formula & case & functional & remark & Zn 1s binding energy shift in the initial-state approximation, relative to the Zn mean in the pristine film [eV] & ΔEB(Zn 1s, initial state) with respect to the same site in the defect-free cell [eV] \\
\hline
a-InGaZnO4 at a low density of 5.53 g/cm³ & Zn atom (bonded to 4 O; 3.26 Å from the defect) at an O vacancy holding two H (charge +2; as one H on metal and a hydroxyl; the missing O was bonded to 3 In and 1 Ga; nearest metals Ga at 1.9 Å, In at 2.3 Å, In at 2.4 Å, In at 2.6 Å and In at 3.5 Å) & DFT (r2SCAN) & not checked against measurements; a learned potential made the glass; includes a lasting rearrangement of the glass; without the cell's charged background, about 0.2 eV higher per unit of positive charge; with the core hole its sign may differ & 0.16 & 0.21 \\